Calculated properties

Q: What does DFT (LDA) give for Mg₄AuCu₂Ga [C2/m]?
A: The density of states N(E) averaged over approximately EF ± 0.4 eV is 0.288 states/eV per atom.

Q: What does DFT (r2SCAN) give for the (100) surface of CsCaBr3 [Cmcm] (8.6 Å film)?
A: The valence band maximum below the vacuum level is 6.08 eV.